1. interstitial Ru atom in phosphosilicate glass with P/Si ratio 1/8, charge state q = +1, lowest-energy site per supercell, averaged over supercells: r2SCAN meta-GGA (remark: this method missed its lab check; the glass is a bond-switching model) distance from Ru to its nearest atom 2.16 Å
2. hexagonal cobalt metal in P63/mmc, ruthenium on the cobalt site at the prism-plane a-type edge dislocation, b = 1/3⟨11-20⟩, line direction [0001], slip plane (1-100), one defect per 8.2 Å of dislocation line: RPBE distance from Ru to its nearest atom (in the bulk) 2.54 Å, Löwdin charge of Ru (in the bulk) -0.21 e, Hirshfeld moment of Ru (in the bulk) 0.51 μB
3. cubic copper in Fm-3m, Ru solute substituting for Cu at the 60° dislocation with Burgers vector 1/2⟨110⟩, b = 1/2⟨110⟩, ξ ∥ ⟨110⟩, (111) glide plane, defect repeated periodically every 7.6 Å along the line: DFT (PBEsol) distance from Ru to its nearest atom (at the core) 2.49 Å, Löwdin charge of Ru (at the core) -0.49 e, distance of its best site from the core's centre 3.5 Å, excess Voronoi volume of its best site in the clean core 5.9 %